1. ZrHf2SSe5 (P3m1), on the lattice of ZrPt2SSe5: r2SCAN+rVV10 (remark: doubtful: the gap is so narrow that the bands may be crossed or inverted) computed smallest valence-to-conduction band gap at the same k-point 0.817 eV